The reaction benzaldehyde → C7H5O* + H* (by C-H scission, on the surface's metal atoms) on bare TiN(100) surface (1.16 nm² slab cell, gas phase at 10 Pa) was studied in transition-state theory on optB88-vdW//r²SCAN+rVV10 (remark: r2SCAN+rVV10 missed its lab check on sticking probabilities), where its Arrhenius activation energy of the reaction from the adsorbed state at 250 °C equals 1.73 eV, its log10[k(250 °C)/s⁻¹] for the adsorbed precursor state reacting equals -3.0 and its log10 of the reactive sticking probability at 250 °C equals -2.9.

Within transition-state theory on optB88-vdW//r²SCAN+rVV10, the reaction Si(nBu)(OH)3 → C4H11O3Si* + H* (by O-H scission; Si(nBu)(OH)3 = butyltrihydroxysilane) on clean W(110) surface (1.13 nm² slab cell, gas phase at 10 Pa) (remark: r2SCAN+rVV10 missed its lab check on sticking probabilities; with estimated vibrations) is found to have a log10(k_−1/s⁻¹) for the reverse step at 250 °C of -4.6 and a log10 of the reactive sticking probability at 250 °C of 0.0.

Within r²SCAN+rVV10//rev-vdW-DF2, RuF3 adsorbed on Al-terminated RuAl(100) precovered with 4.7 I per nm² (cell cross-section 1.07 nm^2) (remark: the same calculation in rev-vdW-DF2 missed its lab check on clean surfaces) is found to have an E_ad (negative = bound) of -6.69 eV.

Within B2GP-PLYP-D3(BJ)//ωB97X-D3(BJ), the gas-phase dissociative ionization e⁻ + GaCl3(NHMe2) → GaCl2(NHMe2)⁺ + Cl + 2 e⁻ (remark: not checked against measurements) is found to have a thermochemical threshold E_th(0 K) of 10.88 eV.

an H-occupied O vacancy in amorphous In-Zn oxide with In:Zn = 2:1 (site neighbors: 2 × In and 2 × Zn, 3-site mean, Fermi level: CBM, references: ½O2, ½H2) was studied in HSE06 (remark: a learned potential made the glass; not checked against measurements), where its energy of formation for charge state +1 equals 2.61 eV.

Within ωB97X-D3(BJ), gaseous CH3OO⁻ (singlet, anion of: methylperoxyl radical) is found to have a ZPE of 1.136 eV, a harmonic frequency of the softest vibrational mode of 274 cm-1 and a highest harmonic frequency ω_max of 2985 cm-1.

Si at the fcc Ir Σ5 (210)[001] symmetric tilt GB (most open Ir substitutional site, solute coverage 1/0.83 nm⁻²) was studied in r2SCAN (remark: this method missed its lab check), where its segregation energy relative to a substitutional site in bulk Ir (negative = favorable segregation) equals 0.28 eV.

Within r2SCAN, the asymmetric 48.2° grain boundary (5 -7 1)/(-1 -1 1) (Σ15) in CsCl-type IrAl is found to have a largest Voronoi-vertex distance to the nearest nucleus of 2.20 Å.

the reaction CoCp2* → Co(cyclo[CCHCHCHCH])(Cp)* + H* on Co/Si-terminated CoSi(100) precovered with 20.5 Co per nm² (cell cross-section 1.56 nm^2) was studied in harmonic transition-state theory on r²SCAN+rVV10//rev-vdW-DF2 (remark: the same calculation in rev-vdW-DF2 missed its lab check on clean surfaces' barriers; the energy of spin polarization is rev-vdW-DF2's; it may split as it lands; the slab's lower magnetic state isn't used; may be too fast, as any rise to the separated fragments isn't counted), where its log10(k_1/s⁻¹), forward step, T = 200 °C equals 13.0, its log10(k_1/s⁻¹), forward step, T = 300 °C equals 13.1 and its log10(k_1/s⁻¹), forward step, T = 400 °C equals 13.1.

thallium interstitial in amorphous SiO2 (midgap Fermi level) was studied in PBEsol on r²SCAN geometries (remark: not checked against measurements; a learned potential made the glass), where its energetically favoured charge state equals 1 e.

a layer of adsorbed CN on the Si-terminated IrSi(011) slab (axes labelled so that b < a < c) (cell cross-section 1.57 nm^2) was studied in RPBE//rev-vdW-DF2 (remark: not checked against measurements), where its average formation energy per adsorbate at a coverage of 0.6 nm⁻², relative to gas-phase CH4, NH3 and H2 equals 2.85 eV, its average formation energy per adsorbate at a coverage of 2.5 nm⁻², relative to gas-phase CH4, NH3 and H2 equals 2.82 eV, its average formation energy per adsorbate at a coverage of 5.1 nm⁻², relative to gas-phase CH4, NH3 and H2 equals 2.94 eV and its average formation energy per adsorbate at a coverage of 10.2 nm⁻², relative to gas-phase CH4, NH3 and H2 equals 3.22 eV.

Within ωB97M-V//r²SCAN+rVV10, the reaction AlBr2* + F* + HBr(g) → AlBr3* + HF(g) at a top Al atom (originally bonded to 3 O and 3 F) on fluorinated α-Al2O3(0001), with 15.3 F per nm² (1.37 nm² cell) (remark: not checked against measurements; a state may be metastable) is found to have a reaction energy of the ligand's uptake of 1.24 eV.

The reaction [C5H9O2]* + Ru(EtCp)2 → EtCp* + [C5H9O2]Ru(EtCp) (Ru(EtCp)2 = bis(ethylcyclopentadienyl)ruthenium) at a full inhibitor layer of pivalic acid (bound by tBuCOOH + OH* → C5H9O2* + H2O; 2.8 per nm²) on a-SiO2 slab with 4.1 surface OH per nm² (simulation cell cross-section 1.45 nm²) was studied in rev-vdW-DF2//r²SCAN+rVV10 (remark: not checked against measurements; from a constrained structure, not a true saddle; one patch of a glass that a learned potential made; the slab has a lower form), where its ΔE‡ relative to the separated reactants equals 4.03 eV and its E_a from the adsorbed state equals 4.61 eV.

Within r²SCAN+rVV10//rev-vdW-DF2, cyclo[CH(SiH2)CHCHCHCH]* ⟶ cyclo[CH(SiH)CHCHCHCH]* + H* on NiSi2(111) with Si termination (remark: the same calculation in rev-vdW-DF2 missed its lab check; the saddle has no imaginary mode on a rigid slab; the barrier may be too low, as DFT didn't follow the whole path) is found to have a reaction barrier measured from the adsorbed reactant of 0.95 eV.

Within rev-vdW-DF2, the cleavage of cyclo[C(CH2CH3)(SiI2)CHCHCHCH]* into (EtCp)* and SiI2* on the Ru/Si-terminated (110) facet of RuSi (structure type CsCl) (remark: this method missed its lab check) is found to have a reaction barrier measured from the adsorbed reactant of 1.09 eV.

bond scission in a free GeH(NH2) molecule to form GeH and NH2 was studied in PBE0-D3(BJ)//ωB97X-D3(BJ) (remark: not checked against measurements), where its BDE(0 K) equals 3.69 eV.

AlCl3 adsorbed on Ge(100)-(2×1), with one SH and one H on each dimer, and every SH on the same side of the row (coverage 0.78 per nm², intact) was studied in r²SCAN+rVV10, where its surface deformation energy equals 0.24 eV, its deformation energy of the adsorbate equals 0.47 eV, its E_int between the deformed adsorbate and surface equals -2.05 eV, its nonlocal vdW term of the adsorption energy equals -0.29 eV, its zero-point energy change upon adsorption (ΔZPE) equals 0.02 eV and its highest-frequency harmonic mode of the adsorbate equals 568 cm-1.

Within HSE06 on r²SCAN geometries, an O atom (bonded to 2 In and 1 Ga at 1.83 to 2.11 Å) in amorphous phase of In-Ga-Zn-O with 1:2:1 cation stoichiometry (quenched, defect-free, sample ID 1) (remark: such values missed their lab check; a learned potential made the glass) is found to have a ¹⁷O quadrupole coupling constant (C_Q) of 6.54 MHz.

The initial uptake of bis(cyclopentadienyl)cobalt after the inhibitor butanethiol (100 Pa; a full layer wherever it stays) on bare Cu(111) vs. a-SiO2 (4.1 OH/nm²) (at 10 Pa precursor) was studied in transition-state theory on rev-vdW-DF2//r²SCAN+rVV10 (no better than guessing on published processes) (remark: this method missed its lab check on sticking probabilities; first steps on ideal surfaces, not a film's selectivity; one patch of a glass that a learned potential made; the slab has a lower form; this approach missed its lab check on selectivity; uptake on Cu(111) is rough), where its base-10 logarithm of the uptake rate on Cu(111) relative to SiO2 at 150 °C equals -28.1 and its base-10 logarithm of the uptake rate on Cu(111) relative to SiO2 at 250 °C equals -23.7.

Within r2SCAN, an O atom (bonded to 1 In, 1 Ga and 2 Zn; 3.35 Å from the defect) at an O vacancy (charge 0; the missing O was bonded to 3 In and 1 Zn; nearest metals In at 1.7 Å, In at 2.1 Å, Zn at 2.3 Å, In at 2.4 Å and Zn at 3.3 Å) in amorphous In-Ga-Zn oxide (In:Ga:Zn = 4:1:1) (remark: not checked against measurements; a learned potential made the glass; it may ionize in a larger cell; with the core hole its sign may differ) is found to have an initial-state O 1s core-level binding energy shift relative to the O average in the defect-free film of 0.01 eV and a change in the atom's initial-state O 1s binding energy on introducing the defect of 0.12 eV.

The reaction O-H* + SiH2(NEt2)2 → O-SiH2(NEt2)* + HNEt2 (first ligand exchange) on Si(100)-(2×1):OH,H with one OH and one H per dimer and the OH groups aligned along one side of the row (periodic surface cell, 1.18 nm²) was studied in ωB97M-V//r²SCAN+rVV10 (remark: not checked against measurements), where its E_ads before reaction (negative = bound) equals -0.88 eV, its E(separated products) − E(separated reactants) equals -0.91 eV, its reaction energy ΔE, separated reactants → separated products, at the most favorable site found equals -1.09 eV, its reaction energy ΔE, separated reactants → adsorbed products (before desorption) equals -1.45 eV and its desorption energy E_des (gaseous product) equals 0.54 eV.

perovskite-type SrHfO3 co-doped on the Hf sublattice with 1 Mg and 2 Nb per 8 formula units (most stable configuration found, cell and ions fully relaxed, P-1 symmetry) was studied in DD-PBE0 on r²SCAN+rVV10 geometries (remark: not checked against measurements), where its calculated band gap equals 5.02 eV.

Within B3LYP-D4/C-PCM with no outer waters, Cu(C5H5N)(H2O)2⁺ (aq) (distorted T-shaped, singlet, ligand bound by 1 ring N; ligand, in any protonation state: pyridine) is found to have a highest normal-mode frequency (harmonic) of 3840 cm-1.

Within ωB97X-D3(BJ), gaseous RuO2⁺ (doublet, cation of: ruthenium dioxide) is found to have a Hirshfeld charge of the ruthenium atom of 1.23 e, a Hirshfeld charge on each O atom of -0.12 e, a Hirshfeld spin population on the Ru atom of 0.69 and a Hirshfeld spin on each O of 0.15.

a layer of adsorbed CH3 on β-Mo2N(001) with mixed Mo/N termination (cell cross-section 1.08 nm^2) was studied in rev-vdW-DF2 (remark: not checked against measurements), where its average adsorption energy per adsorbate at a coverage of 0.9 nm⁻² (negative if bound) equals -2.27 eV, its average adsorption energy per adsorbate at a coverage of 2.8 nm⁻² (negative if bound) equals -2.32 eV, its average adsorption energy per adsorbate at a coverage of 4.6 nm⁻² (negative if bound) equals -2.30 eV, its average adsorption energy per adsorbate at a coverage of 5.6 nm⁻² (negative if bound) equals -2.30 eV, its average adsorption energy per adsorbate at a coverage of 7.4 nm⁻² (negative if bound) equals -2.28 eV and its average adsorption energy per adsorbate at a coverage of 8.3 nm⁻² (negative if bound) equals -2.22 eV.

An O atom (bonded to 1 In, 1 Ga and 1 Zn; 3.31 Å from the defect) at interstitial H (charge -1; as a hydroxyl; nearest metals Zn at 2.4 Å, In at 2.6 Å, In at 2.6 Å, Zn at 2.8 Å and In at 3.2 Å) in InGaZnO4 in the amorphous state was studied in r2SCAN (remark: such values missed their lab check; a learned potential made the glass; it may ionize in a larger cell; metals trap two of the electrons, and in HSE06 such forms are almost never as stable as charge +1; includes a lasting rearrangement of the glass), where its ¹⁷O quadrupole coupling constant (C_Q) equals -3.94 MHz and its asymmetry parameter of the nuclear quadrupole interaction equals 0.88.

the gas-phase reaction GaH2(OEt) → GaH + EtOH was studied in CCSD(T)//PBE0-D3(BJ) (remark: not checked against measurements), where its ΔH^‡(298 K), single step equals 233.6 kJ/mol.

Within rev-vdW-DF2//r²SCAN+rVV10, the reaction Cl* + SiMe3* → SiMe3Cl (ligand's removal by a reducing agent's fragment; following SiMe3Cl → SiMe3* + Cl*; the grafted Si is bonded to three Co of the surface) on Co(0001) clean surface (periodic surface cell, 0.84 nm²) (remark: not checked against measurements) is found to have an activation energy E_a of 1.44 eV, a reverse activation barrier measured from the adsorbed final state of 0.63 eV and an overall reaction barrier, maximum energy rise from any state to a subsequent state, including product desorption of 1.44 eV.

an amorphous HfO2 surface with a starting OH density of 6.7 nm⁻², of which 0.8 nm⁻² has been replaced by chlorine (1.20 nm^2 surface supercell) was studied in r²SCAN+rVV10 (remark: one patch of a glass that a learned potential made), where its number of severed backbonds in the slab cell equals 0.0.

the aqueous cleavage of the Si-C bond of Si(OH)3-CH2Cl (a cluster model of a low-k film, as made or after a plasma) by HF (associative attack at 1 molar etchant, with 3 more water molecules included explicitly) was studied in PBE0-D3(BJ)/SMD//B3LYP-D4 (remark: this method missed its lab check), where its activation free energy at 25 °C (largest rise from the reactants or any earlier minimum) equals 143.3 kJ/mol and its per-bond log10 TST rate (rate in s⁻¹) for 1 M etchant at T = 25 °C equals -12.3.

Within r²SCAN+rVV10, a wurtzite ZnO (0001) slab model (space group P63mc, 2 cation layers, no substrate) (2 by 2 cell, the positive face taking up 2 F⁻ and the negative face the same number of H⁺ for every 36 Å²) (remark: not checked against measurements; rough, as the bare film leaves this phase) is found to have an E_ads per charge pair put on the faces of the bare film by taking up HF (negative if favourable) of -1.211 eV.

An O atom (in C2H5O; bonded to C, and to 3 Mo of the surface) of reacted Si(OEt)4 (split into C6H15O3Si (on Mo and O) and C2H5O (on Mo)) on (110) surface of molybdenum with a 2×1 superstructure of oxygen in threefold hollows at half-monolayer coverage (coverage 0.89 × 10¹⁴ cm⁻²) was studied in r²SCAN+rVV10 (remark: other products may be lower), where its bond length d(O-C) equals 1.45 Å, its minimum adsorbate–substrate bond length d(O–Mo) equals 2.11 Å, its length of the longest bond from oxygen to surface molybdenum equals 2.22 Å and its height h above the top non-H atom of the adsorbate-free slab equals 0.2 Å.